{"formula": "Pt5Pd", "sg": "#123", "case": "(110) surface plane, 3.9 Å film", "xc": "DFT-HSE06", "remark": "doubtful", "DOS near E_F (about ±0.2 eV) [states/eV per atom]": 1.028}
{"formula": "Sr2CaAu", "sg": "#62", "case": "(110) surface plane, 9.4 Å film", "xc": "N12-SX", "DOS near E_F (about ±0.2 eV) [states/eV per atom]": 0.648}
{"formula": "V2IrC", "sg": "#194", "case": "(11-20) surface plane, 7.1 Å film", "xc": "vdW-DF-C09", "DOS near E_F (about ±0.2 eV) [states/eV per atom]": 0.801}
{"formula": "RhPtNiGa", "sg": "#216", "case": "(110) surface plane, 6.3 Å film", "xc": "DFT-HSE06", "remark": "doubtful: the cells may be in different spin or electronic states, so their differences needn't come from the stated change", "DOS near E_F (about ±0.2 eV) [states/eV per atom]": 0.255, "spin polarisation in the vicinity of the Fermi level [%]": -0.44, "highest spin magnetic moment among all atomic sites [Bohr magnetons]": 1.339}
{"formula": "ordered TiNiGe0.5Si0.5", "sg": "#26", "case": "(010) surface plane, 14.0 Å film", "xc": "DFT-PBEsol", "DOS near E_F (about ±0.2 eV) [states/eV per atom]": 0.690}
{"formula": "ScAs", "case": "(001)-oriented film, about 14 Å thick, with Lu for the outermost Sc", "xc": "r2SCAN-L", "DOS near E_F (about ±0.2 eV) [states/eV per atom]": 0.111}
{"formula": "ScPt2Si", "sg": "#63", "xc": "mBEEF", "DOS near E_F (about ±0.2 eV) [states/eV per atom]": 0.261}
{"formula": "ScPt2In", "case": "(110) film, about 7 Å thick, with Al for the outermost In", "xc": "v2-sregTM", "remark": "doubtful", "DOS near E_F (about ±0.2 eV) [states/eV per atom]": 0.362}
{"formula": "Pd3NiCu2", "sg": "#123", "xc": "DFT-HSE06", "DOS near E_F (about ±0.2 eV) [states/eV per atom]": 0.370, "spin polarisation in the vicinity of the Fermi level [%]": -54.08, "highest spin magnetic moment among all atomic sites [Bohr magnetons]": 1.179}
{"formula": "ZnNbF6", "sg": "#149", "case": "(11-20) surface plane, 7.5 Å film", "xc": "HSEsol", "DOS near E_F (about ±0.2 eV) [states/eV per atom]": 0.605}
{"formula": "ScZrP2", "sg": "#166", "case": "(11-20) surface plane, 9.2 Å film", "xc": "DFT-PBEsol", "DOS near E_F (about ±0.2 eV) [states/eV per atom]": 0.328}
{"formula": "Ti4MoBi", "sg": "C2/m", "case": "(110) surface, 12.9 Å film", "xc": "HSEsol", "DOS near E_F (about ±0.2 eV) [states/eV per atom]": 0.509}